First-principles data

With TASK on r2SCAN+rVV10 geometries, we obtain for a shorted capacitor of polar (Pca21) Hf0.5Zr0.5O2 (001) between W(110) electrodes (8 cation planes thick, ordered alloy, bcc W strained to fit the film, abrupt single-domain model, polarization counted from cubic fluorite, with 1/2 O added for each outermost cation at its top interface, polarized away from the top interface) (remark: not checked against measurements) an out-of-plane internal field E_int in the film (positive if parallel to the polarization) of 1.1 MV/cm. With RPBE on r2SCAN+rVV10 geometries, we obtain for a shorted capacitor of polar (Pca21) Hf0.5Zr0.5O2 (001) between Ti-ended TiN(111) electrodes (8 cation planes thick, ordered alloy, rock-salt TiN strained to fit the film, abrupt single-domain model, polarization counted from cubic fluorite, with 1/2 F added for each outermost cation at its top interface, polarized away from the top interface) (remark: not checked against measurements) an out-of-plane internal field E_int in the film (positive if parallel to the polarization) of -0.1 MV/cm.